DFT results

With r2SCAN meta-GGA, we obtain for HfNb<sub>4</sub>MoN<sub>6</sub> (hafnium niobium molybdenum nitride) (space group R3, No. 146) an electronic DOS in a window of about ±0.4 eV centered on the Fermi energy of 0.190 states/eV per atom.

Calculations on HfSiTe (space group P4/nmm, No. 129) with rev-vdW-DF2 yield an electronic DOS in a window of about ±0.4 eV centered on the Fermi energy of 0.199 states/eV per atom.